compound & case & functional & remark & shortest distance from the molecule's Cl to the surface's Cu [angstrom] & shortest distance from the molecule's Hf to an inhibitor's O [angstrom] & Δz of the precursor's Hf from the undisturbed layer's top heavy atom, positive above it [angstrom] & total Bader charge of the adsorbed molecule [e] \\
\hline
clean copper (111) surface & HfCl4 adsorbed on a full inhibitor layer of acetylacetone (enol) (bound by Hacac → C5H7O2* + ½ H2; 2.7 per nm²), less one molecule per cell,, slab cell with a surface area of 1.48 nm² & r2SCAN+rVV10 & its electronic state is in doubt; the inhibitors move aside, over an unknown barrier & 2.37 & 2.08 & -0.8 & -0.12 \\